* amorphous InGaZnO4 of low density (4.75 g/cm³), Ga atom (neighbours O at 1.82, 1.82, 1.85 and 1.90 Å; nearest metal Zn at 3.25 Å; 3.27 Å from the defect) at interstitial H (charge +1; as a hydroxyl; nearest metals Ga at 2.5 Å, Ga at 2.7 Å, In at 2.8 Å, Ga at 3.3 Å and Ga at 3.9 Å): LAK on r2SCAN geometries (remark: such values missed their lab check; a learned potential made the glass; includes a lasting rearrangement of the glass) ⁷¹Ga quadrupole coupling constant (C_Q) 13.2 MHz, asymmetry ηQ of the quadrupole coupling tensor 0.65
* am-Ga2O3, Ga atom (bonded to 6 O; to 5 O without the defect; 3.41 Å from the defect) at an O vacancy holding one H (charge +1; as H on metal; the missing O was bonded to 3 Ga; nearest metals Ga at 1.7 Å, Ga at 1.8 Å, Ga at 2.4 Å, Ga at 3.0 Å and Ga at 3.1 Å): r²SCAN (remark: such values missed their lab check; a learned potential made the glass; includes a lasting rearrangement of the glass) ⁷¹Ga quadrupole coupling constant (C_Q) 14.7 MHz, asymmetry ηQ of the quadrupole coupling tensor 0.62
* amorphous indium gallium oxide with an atomic In:Ga ratio of 1:5, Ga atom (with a share of the trapped electrons; neighbours O at 1.91, 1.94, 2.05 and 2.14 Å; nearest metal In at 2.64 Å; 1.76 Å from the defect) at an O vacancy (charge 0; the missing O was bonded to 1 In and 2 Ga; nearest metals In at 1.5 Å, Ga at 1.8 Å, Ga at 2.5 Å, Ga at 3.4 Å and Ga at 3.7 Å): r²SCAN (remark: such values missed their lab check; a learned potential made the glass) ⁷¹Ga quadrupole coupling constant (C_Q) 23.2 MHz, asymmetry ηQ of the quadrupole coupling tensor 0.43
* amorphous multicomponent oxide with In, Ga and Zn cations in a mole ratio of 5:1:3, Ga atom (bonded to 4 O at 1.84 to 1.88 Å), no defects, quench #4: r²SCAN (remark: such values missed their lab check; a learned potential made the glass) ⁷¹Ga quadrupole coupling constant (C_Q) 18.5 MHz, asymmetry ηQ of the quadrupole coupling tensor 0.81
* amorphous indium gallium oxide with an atomic In:Ga ratio of 1:1, Ga atom (bonded to 4 O; 3.38 Å from the defect) at interstitial H (charge +1; as a hydroxyl; nearest metals In at 2.7 Å, In at 2.7 Å, Ga at 2.8 Å, In at 2.8 Å and In at 2.9 Å): r²SCAN (remark: such values missed their lab check; a learned potential made the glass; includes a lasting rearrangement of the glass) ⁷¹Ga quadrupole coupling constant (C_Q) 26.3 MHz, asymmetry ηQ of the quadrupole coupling tensor 0.18
* amorphous multicomponent oxide with In, Ga and Zn cations in a mole ratio of 1:3:2, Ga atom (bonded to 4 O at 1.81 to 1.87 Å), no defects, quench #3: r2SCAN with semicore states (remark: such values missed their lab check; a learned potential made the glass) ⁷¹Ga quadrupole coupling constant (C_Q) -21.4 MHz
* amorphous In-Ga-Zn oxide (In:Ga:Zn = 3:1:1), Ga atom (bonded to 5 O at 1.90 to 2.05 Å), defect-free, quenched sample 1: r²SCAN (remark: such values missed their lab check; a learned potential made the glass) ⁷¹Ga quadrupole coupling constant (C_Q) 16.1 MHz, asymmetry ηQ of the quadrupole coupling tensor 0.11